Formula; Space group; Method; Remark; Result
Th₄Ba₂LiRbCO₃F₁₂; Cmmm; hybrid DFT (HSE06); -; "strongest infrared line in HSE06 353 cm⁻¹; strength of the strongest infrared line in HSE06 1812 km/mol per formula unit; strength per volume of all the infrared lines in HSE06 33.60 km/mol per Å³; share of the strongest infrared line in the strength of all, in HSE06 15 %; highest vibration at Γ, without the longitudinal shift, in HSE06 696 cm⁻¹"
LaBiAl₂O₆ (lanthanum bismuth aluminum oxide); R3; hybrid DFT (HSE06); -; "strongest infrared line in HSE06 397 cm⁻¹; strength of the strongest infrared line in HSE06 3087 km/mol per formula unit; strength per volume of all the infrared lines in HSE06 92.73 km/mol per Å³; share of the strongest infrared line in the strength of all, in HSE06 31 %; highest vibration at Γ, without the longitudinal shift, in HSE06 761 cm⁻¹"
NaMg₆AlGe₃O₁₄HF; P1̄; hybrid DFT (HSE06); with a line 81% as strong at 807 cm⁻¹; strongest infrared line in HSE06 526 cm⁻¹
Ga₆SbIO₁₄F₂; C2/m; hybrid DFT (HSE06); -; "strongest infrared line in HSE06 526 cm⁻¹; strength of the strongest infrared line in HSE06 3123 km/mol per formula unit; strength per volume of all the infrared lines in HSE06 63.69 km/mol per Å³; share of the strongest infrared line in the strength of all, in HSE06 20 %; highest vibration at Γ, without the longitudinal shift, in HSE06 823 cm⁻¹"
MgCs₂SiS₄; C2; hybrid DFT (HSE06); -; "strongest infrared line in HSE06 382 cm⁻¹; strength of the strongest infrared line in HSE06 791 km/mol per formula unit; strength per volume of all the infrared lines in HSE06 7.87 km/mol per Å³; share of the strongest infrared line in the strength of all, in HSE06 39 %; highest vibration at Γ, without the longitudinal shift, in HSE06 538 cm⁻¹"